{"compound": "Co substituting for Sc at the Σ3 (112)[1-10] symmetric tilt grain boundary in L12 Al3Sc", "system": "one solute atom per 1.64 nm²", "method": "r2SCAN", "remark": "not checked against measurements", "impurity segregation energy at the most favourable site with respect to a substitutional lattice site in bulk Al3Sc (negative = exothermic) [eV]": -1.28}